Simulation summary

Crystal	Symmetry	Method	Result
CuGa$_{3}$Sb$_{2}$Te$_{2}$	#115	GGA-PBEsol	shear modulus (Hill average) 27.90 GPa; Young's modulus (Hill average) 71.30 GPa; elastic constant C11 95.18 GPa; elastic constant C12 23.83 GPa; elastic constant C13 41.17 GPa; elastic constant C33 78.23 GPa
Ba$_{2}$Bi$_{2}$O$_{2}$S$_{3}$	#12	MACE-MPA-0 (machine-learned potential)	shear modulus (Hill average) 20.50 GPa; Young's modulus (Hill average) 52.08 GPa; Poisson's ratio (Hill average) 0.270; longitudinal speed of sound in a polycrystal 3.331 km/s; transverse speed of sound in a polycrystal 1.869 km/s; elastic Debye temperature 209.6 K